Crystal & Symmetry & System & Functional & Distance between the Zn-S neighbours that the load stretches most (at 0% tensile strain) [Å] & Distance between the Zn-S neighbours that the load stretches most (at 1% tensile strain) [Å] & Distance between the Zn-S neighbours that the load stretches most (at 2.5% tensile strain) [Å] & Distance between the Zn-S neighbours that the load stretches most (at 5% tensile strain) [Å] & Distance between the Zn-S neighbours that the load stretches most (at 7.5% tensile strain) [Å] & Distance between the Zn-S neighbours that the load stretches most (at 10% tensile strain) [Å] \\
\hline
ZnS & #186 & WZ, [0001] tension, other σij = 0 & r2SCAN & 2.338 & 2.350 & 2.366 & 2.401 & 2.446 & 2.501 \\